Computed values

Calculations on Cd2MnO3 [P63mc] with DFT-HSE06 (remark: not the ground state) yield a heat of formation of -1.3 eV per atom. Calculations on Ge2N2O [Cmc21] (-1% uniaxial deformation along [010]) with DFT-PBEsol yield a static dielectric constant ε0 of 8.